[optPBE-vdW] Cu2Sb-type AlMnGe, gallium on the germanium site (Ga_Ge), 1 out of 8: density of states within about 0.4 eV of the Fermi energy = 0.491 states/eV per atom, electron spin polarization in an energy window around EF = -29.56 %, total magnetic moment per cell = 15.06 μ_B, max. atomic spin moment ms = 1.915 μ_B
[rVV10] ReMoW₂S₈ (No. 44): density of states within about 0.4 eV of the Fermi energy = 0.261 states/eV per atom
[hybrid DFT (HSE06)] Ni2In3 (P-3m1), Sc substituting for Ni, 8.33% Sc: density of states within about 0.4 eV of the Fermi energy = 0.265 states/eV per atom
[DFT (LDA)] GaMnMg₁₄ (No. 187), neutral magnesium vacancy (V_Mg) (next to 10 Mg and 2 Mn), supercell size: 48 atoms: density of states within about 0.4 eV of the Fermi energy = 0.488 states/eV per atom, electron spin polarization in an energy window around EF = -25.05 %, max. atomic spin moment ms = 3.560 μ_B
[DFT (PBEsol)] SnYMg₁₄ (No. 38), cadmium on the magnesium site (Cd_Mg) (site 4 of 7), 1 out of 42: density of states within about 0.4 eV of the Fermi energy = 0.470 states/eV per atom
[HSEsol] Cs2Cd2AsBi (P4mm): density of states within about 0.4 eV of the Fermi energy = 0.061 states/eV per atom
[hybrid DFT (HSE06)] Cu₄SrAs₂ (No. 136): density of states within about 0.4 eV of the Fermi energy = 0.151 states/eV per atom
[DFT (r2SCAN)] SnNi₂Ti₂ (No. 136), neutral tin vacancy (V_Sn), supercell size: 40 atoms: density of states within about 0.4 eV of the Fermi energy = 0.641 states/eV per atom
[LAK] Ir₇W (No. 225), neutral tungsten-on-iridium antisite (W_Ir) (next to 12 Ir), supercell size: 32 atoms: density of states within about 0.4 eV of the Fermi energy = 0.681 states/eV per atom
[DFT (LDA)] Ni2Cu3AlIn4 (Cm): density of states within about 0.4 eV of the Fermi energy = 0.332 states/eV per atom
[DFT (PBEsol)] Ag₃Pt₁₃ (No. 187), neutral silver vacancy (V_Ag) (site 1 of 2), supercell size: 48 atoms: density of states within about 0.4 eV of the Fermi energy = 1.120 states/eV per atom
[DFT (PBEsol)] HfY₂P₃ (No. 12): density of states within about 0.4 eV of the Fermi energy = 0.261 states/eV per atom